Computed values

| Compound | Symmetry | System | Theory | Remark | Result |
|---|---|---|---|---|---|
| diamond cubic Si | Fd-3m | Ge on Si's site, with the pure elements as reservoirs | rev-vdW-DF2 with HSE06 band edges | not checked against measurements | formation energy with Fermi level in mid gap 0.08 eV; most stable charge with Fermi level in mid gap 0.00 e |
| rutile GeO2 | P42/mnm | Ce on Ge's site, with the pure elements as reservoirs | hybrid DFT (HSE06) | a hybrid suits this metal reservoir poorly; not checked against measurements | formation energy with Fermi level in mid gap -2.69 eV; most stable charge with Fermi level in mid gap 0.00 e; formation energy with Fermi level at valence band top (charge 0) -2.69 eV |
| beta-SiC | - | Ti at the Si position, each chemical potential set to the energy per atom of the pure element | hybrid DFT (HSE06) | a hybrid suits this metal reservoir poorly; not checked against measurements | formation energy with Fermi level in mid gap 1.04 eV; most stable charge with Fermi level in mid gap 0.00 e; formation energy with Fermi level at valence band top (charge 0) 1.04 eV |
| ZnSe | - | B at the Se position, each chemical potential set to the energy per atom of the pure element | rev-vdW-DF2 with HSE06 band edges | not checked against measurements | formation energy with Fermi level in mid gap 5.27 eV; most stable charge with Fermi level in mid gap -1 e |
| zinc-blende Ge0.5Si0.5 | #216 | Li in an interstitial position, each chemical potential set to the energy per atom of the pure element | rev-vdW-DF2 with HSE06 band edges | a lower state may be missing; not checked against measurements | formation energy with Fermi level in mid gap 0.12 eV; most stable charge with Fermi level in mid gap 1 e |
| ordered inverse spinel Zn2SnO4 | #91 | Al in an interstitial position, each chemical potential set to the energy per atom of the pure element | rev-vdW-DF2 with HSE06 band edges | a lower state may be missing; the guest may have taken a host atom's site; not checked against measurements | formation energy with Fermi level in mid gap -4.77 eV; most stable charge with Fermi level in mid gap 3 e |
| rutile SnO2 | P42/mnm | interstitial P, with the pure elements as reservoirs | hybrid DFT (HSE06) | a lower state may be missing; an unsure finite-size correction; not checked against measurements | formation energy with Fermi level in mid gap -2.48 eV; most stable charge with Fermi level in mid gap 5 e; formation energy with Fermi level at valence band top (charge +5) -9.64 eV |
| zinc-blende InP | F-43m | Nb on In's site, with the pure elements as reservoirs | rev-vdW-DF2 with HSE06 band edges | not checked against measurements | formation energy with Fermi level in mid gap 1.05 eV; most stable charge with Fermi level in mid gap 1 e |
| cubic Sc2O3 | Ia-3 | B on O's site, with the pure elements as reservoirs | rev-vdW-DF2 with HSE06 band edges | not checked against measurements | formation energy with Fermi level in mid gap 6.17 eV; most stable charge with Fermi level in mid gap 3 e |
| α-SnO | #129 | Ru in an interstitial position, each chemical potential set to the energy per atom of the pure element | r2SCAN+rVV10 with HSE06 band edges | an unsure finite-size correction; a lower state may be missing; not checked against measurements | formation energy with Fermi level in mid gap 3.15 eV; most stable charge with Fermi level in mid gap 2 e |
| cubic Dy2O3 | - | As at the Dy position, site 8a, first shell 6 × O at 2.28 Å on average, μ_i = μ_i(elemental) | hybrid DFT (HSE06) | the guest's 4f shell is frozen; not checked against measurements | formation energy with Fermi level in mid gap 7.25 eV; most stable charge with Fermi level in mid gap 0.00 e; formation energy with Fermi level at valence band top (charge +2) 1.90 eV; formation energy with Fermi level at valence band top (charge 0) 7.25 eV; formation energy with Fermi level at valence band top (charge -2) 16.24 eV |
| rhombohedral Bi2Te3 | R-3m | interstitial H, with the pure elements as reservoirs | hybrid DFT (HSE06) | a lower state may be missing; not checked against measurements | formation energy with Fermi level in mid gap 0.93 eV; most stable charge with Fermi level in mid gap 1 e; formation energy with Fermi level at valence band top (charge +1) 0.51 eV; formation energy with Fermi level at valence band top (charge -1) 1.72 eV |
| ordered Ge0.25Si0.75 | #115 | Cr at the Si position, ordered alloy, Wyckoff position 2g with 2 Si and 2 Ge neighbors at an average distance of 2.38 Å, chemical potentials of the pure elements | hybrid DFT (HSE06) | a hybrid suits this metal reservoir poorly; not checked against measurements | formation energy with Fermi level in mid gap 2.29 eV; most stable charge with Fermi level in mid gap 0.00 e; formation energy with Fermi level at valence band top (charge 0) 2.29 eV; formation energy with Fermi level at valence band top (charge -1) 3.03 eV |
| β-Si3N4 | - | Zn in an interstitial position, each chemical potential set to the energy per atom of the pure element | r2SCAN with HSE06 band edges | a lower state may be missing; not checked against measurements | formation energy with Fermi level in mid gap 4.04 eV; most stable charge with Fermi level in mid gap 1 e |
| zinc-blende InAs | F-43m | interstitial F, with the pure elements as reservoirs | r2SCAN+rVV10 with HSE06 band edges | a lower state may be missing; not checked against measurements | formation energy with Fermi level in mid gap -2.51 eV; most stable charge with Fermi level in mid gap -1 e |
| sinoite (Si2ON2) | - | H at the N position, each chemical potential set to the energy per atom of the pure element | rev-vdW-DF2 with HSE06 band edges | not checked against measurements | formation energy with Fermi level in mid gap 4.66 eV; most stable charge with Fermi level in mid gap 0.00 e |
| monoclinic Ga2O3 | - | W in an interstitial position, each chemical potential set to the energy per atom of the pure element | rev-vdW-DF2 with HSE06 band edges | a lower state may be missing; an unsure finite-size correction; not checked against measurements | formation energy with Fermi level in mid gap 1.75 eV; most stable charge with Fermi level in mid gap 5 e |
| ordered InAs0.25P0.75 | #215 | Cl at the P position, ordered structure, atoms exchanged with the bulk elements | rev-vdW-DF2 with HSE06 band edges | not checked against measurements | formation energy with Fermi level in mid gap -0.50 eV; most stable charge with Fermi level in mid gap 2 e |
| B-Nb2O5 | C2/c | interstitial Mg, with the pure elements as reservoirs | hybrid DFT (HSE06) | a lower state may be missing; not checked against measurements | formation energy with Fermi level in mid gap -5.16 eV; most stable charge with Fermi level in mid gap 2 e; formation energy with Fermi level at valence band top (charge +2) -9.33 eV |
| α-Al2O3 | #167 | In at the Al position, each chemical potential set to the energy per atom of the pure element | r2SCAN with HSE06 band edges | not checked against measurements | formation energy with Fermi level in mid gap 5.06 eV; most stable charge with Fermi level in mid gap 0.00 e |
| cubic BAs | F-43m | Sn on As's site, with the pure elements as reservoirs | rev-vdW-DF2 with HSE06 band edges | not checked against measurements | formation energy with Fermi level in mid gap 1.92 eV; most stable charge with Fermi level in mid gap -1 e |
| wurtzite CdS | - | As at the Cd position, each chemical potential set to the energy per atom of the pure element | rev-vdW-DF2 with HSE06 band edges | not checked against measurements | formation energy with Fermi level in mid gap 1.83 eV; most stable charge with Fermi level in mid gap 1 e |
| ZnTe | - | Sb at the Zn position, each chemical potential set to the energy per atom of the pure element | hybrid DFT (HSE06) | not checked against measurements | formation energy with Fermi level in mid gap 3.04 eV; most stable charge with Fermi level in mid gap 1 e; formation energy with Fermi level at valence band top (charge +2) 1.78 eV; formation energy with Fermi level at valence band top (charge +1) 1.87 eV; formation energy with Fermi level at valence band top (charge 0) 3.21 eV; formation energy with Fermi level at valence band top (charge -1) 4.93 eV |
| monoclinic As2Se3 | #14 | Zn at the As position, occupying the 4e lattice site, which has 3 selenium nearest neighbours at 2.42 Å on average, with atoms exchanged with the pure elemental phases | rev-vdW-DF2 with HSE06 band edges | not checked against measurements | formation energy with Fermi level in mid gap -0.15 eV; most stable charge with Fermi level in mid gap -1 e |